Simulation summary

r2SCAN+rVV10 gives Au2BaSiSe4 in I222 a net magnetization of 0.00 μ_B/atom.
r2SCAN predicts that BeAg2SiO4 in Pc has a net magnetization of 0.00 μ_B/atom.
r2SCAN+rVV10 gives RbPrSe4 in P4/nbm (remark: 4f moments left out) a net magnetization of 0.00 μ_B/atom.
LDA gives AgLa2Si3 in P-6m2 a net magnetization of 0.00 μ_B/atom.
r2SCAN predicts that LuYCo4 in F-43m has a net magnetization of 0.69 μ_B/atom.
r2SCAN+rVV10 gives Ga2ZnSiSb4 in I-4 a net magnetization of 0.00 μ_B/atom.
r2SCAN+rVV10 gives ordered BeTe0.5Se0.5 in P-4m2 a net magnetization of 0.00 μ_B/atom.
r2SCAN predicts that TcW2Ti in F-43m has a net magnetization of 0.00 μ_B/atom.
r2SCAN gives Be2AuCu in Fm-3m a net magnetization of 0.00 μ_B/atom.
HSE06 gives FeCuLa2O6 in R-3 a net magnetization of 0.30 μ_B/atom.
r2SCAN predicts that AlRu4Si3 in R-3m has a net magnetization of 0.00 μ_B/atom.
r2SCAN gives SnMgSbAs in I212121 a net magnetization of 0.00 μ_B/atom.
HSE06+D3 gives dinitrogen trioxide in P212121 a net magnetization of 0.00 μ_B/atom.
r2SCAN gives Al2Ni4MnSi in R-3m a net magnetization of 0.00 μ_B/atom.
r2SCAN gives YSb2O4Cl in P4212 a net magnetization of 0.00 μ_B/atom.
r2SCAN gives VMoH4 in P4/mmm a net magnetization of 0.00 μ_B/atom.
r2SCAN gives BePO2N in Cm a net magnetization of 0.00 μ_B/atom.
r2SCAN predicts that WTa2TiTl2O11 in C2/c has a net magnetization of 0.00 μ_B/atom.
r2SCAN predicts that Mo8O15N in P1 (remark: the magnetic order is undecided) has a net magnetization of 0.03 μ_B/atom.
r2SCAN gives HfCdN2 in R-3m a net magnetization of 0.00 μ_B/atom.
r2SCAN gives Chevrel-phase Mo6SnS8 a net magnetization of 0.00 μ_B/atom.
r2SCAN gives ReMoW3C5 in Pm a net magnetization of 0.00 μ_B/atom.
r2SCANh predicts that MgAl2O4 in Imma has a net magnetization of 0.00 μ_B/atom.
HSE06+D3 predicts that indium monosulfide in P-3m1 has a net magnetization of 0.00 μ_B/atom.
r2SCAN gives KGeB3 in R-3m a net magnetization of 0.00 μ_B/atom.
r2SCAN gives GaGe8As in Imm2 a net magnetization of 0.00 μ_B/atom.
r2SCAN+U gives Ni2Te3O8 in P1 a net magnetization of 0.00 μ_B/atom.
r2SCAN+rVV10 predicts that SbTe5 in P-3m1 has a net magnetization of 0.00 μ_B/atom.
r2SCAN predicts that Ru3Sr2O8 in C2/m has a net magnetization of 0.00 μ_B/atom.
r2SCAN gives NaBiInF6 in F-43m a net magnetization of 0.00 μ_B/atom.
r2SCAN gives Al6Ga6Tb4Li in Im-3m (remark: 4f moments left out) a net magnetization of 0.00 μ_B/atom.
r2SCAN+rVV10 predicts that TaTiSrKO6 in Cm has a net magnetization of 0.00 μ_B/atom.